Calculated properties

* MnTa [Cmmm], (100)-oriented surface, slab thickness = 11.1 Å: PW91 (remark: doubtful) electronic density of states near the Fermi level (within about 0.2 eV) 0.770 states/eV per atom, electron spin polarization in an energy window around E$_{F}$ -2.03 %, highest spin magnetic moment among all atomic sites 3.922 Bohr magnetons
* WRuO4 [Cmmm], F substituting for O (next to 2 Ru and 1 W), under -2% of biaxial strain in the (010) plane ({110} on the underlying tetragonal axes), 1 in 16: PBEsol (remark: doubtful: it includes the strain energy of another functional's geometry) substitutional energy 0.31 eV